Simulation summary

Compound	System	Functional	Remark	Mean height above the valence-band top of the Hf d level resonant with the conduction band [eV]	Lower edge of the resonant Hf d level in the CB with respect to the VBM [eV]	E_max(Hf d level in CB) − E_v [eV]	Electron filling of the hafnium d level resonant with the conduction band [%]	Hf-projected weight of the Hf d resonance in the conduction band [%]
Zn2SnO4 (P4122) with 12.5% Hf substitution for Zn (3.1×10²¹ cm⁻³)	periodic supercell, dopant charge state q = 0, site next to 6 O, undoped r2SCAN cell parameters, site point group 1, SOC not included	LAK on r2SCAN geometries	not checked against measurements; another form is close in energy, and other methods may prefer it	5.77	4.76	6.85	0.0	46